First-principles data

Within r2SCAN, Ca3(BO3)2 in R-3c is found to have a magnitude of e²qQ/h at the B site of 2.67 MHz, a highest nuclear quadrupole resonance frequency of boron of 1.34 MHz, an electric field gradient (EFG) V<sub>zz</sub> at oxygen nuclei of -4.93 ×10²¹ V/m², a quadrupole asymmetry parameter for oxygen of 0.95, a magnitude of e²qQ/h at the O site of 3.05 MHz and a highest nuclear quadrupole resonance frequency of oxygen of 0.814 MHz. Within r2SCAN+rVV10, Cs2NaSb in P63/mmc is found to have a magnitude of e²qQ/h at the Na site of 4.35 MHz, a highest nuclear quadrupole resonance frequency of sodium of 2.18 MHz, an electric field gradient (EFG) V<sub>zz</sub> at antimony nuclei of -3.32 ×10²¹ V/m², a quadrupole asymmetry parameter for antimony of 0.00, a magnitude of e²qQ/h at the Sb site of 43.6 MHz and a highest nuclear quadrupole resonance frequency of antimony of 13.1 MHz. monoclinic MoTiAs<sub>4</sub> in Cm was studied in r2SCAN, where its magnitude of e²qQ/h at the Mo site equals 3.41 MHz and its highest nuclear quadrupole resonance frequency of molybdenum equals 0.917 MHz. Within r2SCAN, monoclinic Mo<sub>2</sub>VS<sub>4</sub> in C2/m is found to have a magnitude of e²qQ/h at the Mo site of 1.95 MHz and a highest nuclear quadrupole resonance frequency of molybdenum of 0.579 MHz. tetragonal BiPd<sub>4</sub>Ca<sub>2</sub>Sb<sub>3</sub> in P-4m2 was studied in r2SCAN, where its magnitude of e²qQ/h at the Bi site equals 482 MHz and its highest nuclear quadrupole resonance frequency of bismuth equals 80.4 MHz. Within r2SCAN+rVV10, monoclinic AuCuCs<sub>4</sub>As<sub>2</sub> in C2/m is found to have a magnitude of e²qQ/h at the Cu site of 48.3 MHz, a highest nuclear quadrupole resonance frequency of copper of 24.2 MHz, an electric field gradient (EFG) V<sub>zz</sub> at arsenic nuclei of 8.92 ×10²¹ V/m², a quadrupole asymmetry parameter for arsenic of 0.35, a magnitude of e²qQ/h at the As site of 67.1 MHz and a highest nuclear quadrupole resonance frequency of arsenic of 34.2 MHz. Within r2SCAN+rVV10, monoclinic C<sub>8</sub>H<sub>13</sub>ClN<sub>2</sub>O<sub>4</sub>Pd in P2<sub>1</sub>/m is found to have a magnitude of e²qQ/h at the Cl site of 0.422 MHz and a highest nuclear quadrupole resonance frequency of chlorine of 0.212 MHz. Within r2SCAN+rVV10, rhombohedral MgSrAsBr in R-3m is found to have a magnitude of e²qQ/h at the Mg site of 0.311 MHz, a highest nuclear quadrupole resonance frequency of magnesium of 0.093 MHz, an electric field gradient (EFG) V<sub>zz</sub> at arsenic nuclei of -0.83 ×10²¹ V/m², a quadrupole asymmetry parameter for arsenic of 0.00, a magnitude of e²qQ/h at the As site of 6.21 MHz and a highest nuclear quadrupole resonance frequency of arsenic of 3.10 MHz. trigonal Be<sub>2</sub>LiNa<sub>3</sub>H<sub>8</sub> in P-3m1 was studied in r2SCAN, where its magnitude of e²qQ/h at the Be site equals 0.363 MHz and its highest nuclear quadrupole resonance frequency of beryllium equals 0.182 MHz. orthorhombic AlGaIr<sub>2</sub>Mn<sub>2</sub>Ti<sub>2</sub> in C222 was studied in r2SCAN, where its magnitude of e²qQ/h at the Ga site equals 6.55 MHz, its highest nuclear quadrupole resonance frequency of gallium equals 3.28 MHz, its electric field gradient (EFG) V<sub>zz</sub> at aluminum nuclei equals -0.39 ×10²¹ V/m², its quadrupole asymmetry parameter for aluminum equals 0.15, its magnitude of e²qQ/h at the Al site equals 1.38 MHz and its highest nuclear quadrupole resonance frequency of aluminum equals 0.413 MHz. MnS2 in Fd-3m was studied in r2SCAN, where its magnitude of e²qQ/h at the S site equals 3.82 MHz and its highest nuclear quadrupole resonance frequency of sulfur equals 1.91 MHz. orthorhombic Bi<sub>2</sub>SrS<sub>4</sub> in Cmcm was studied in r2SCAN+rVV10, where its magnitude of e²qQ/h at the Bi site equals 124 MHz and its highest nuclear quadrupole resonance frequency of bismuth equals 20.7 MHz.